First-principles data

Crystal & System & Method & Remark & ⁶⁷Zn quadrupole coupling constant (C_Q) [MHz] & Asymmetry parameter of the nuclear quadrupole interaction \\
\hline
InGaZnO₄ in the amorphous phase & Zn atom (bonded to 5 O; 2.76 Å from the defect) at interstitial H (charge -1; as a hydroxyl; nearest metals Zn at 2.6 Å, Ga at 2.7 Å, In at 2.7 Å, Zn at 2.8 Å and Ga at 2.8 Å) & r2SCAN & such values missed their lab check; a learned potential made the glass; metals trap two of the electrons, and in HSE06 such forms are almost never as stable as charge +1; the sign means little, as η is near 1 & -14.5 & 0.98 \\